Simulation summary

Within DD-PBE0 on HSE06 geometries, germanium replacing aluminum in Al1 N1 (charge 0, spin 1/2, about Cs symmetry, nucleus: Al with 4 N at 1.86 to 1.89 Å, 3.2 Å from the atom with the most spin) (remark: this charge is never the stable one) is found to have an e²qQ/h of ²⁷Al of 1.71 MHz and a spin density integrated over the atom's Voronoi cell of 0.015 electrons.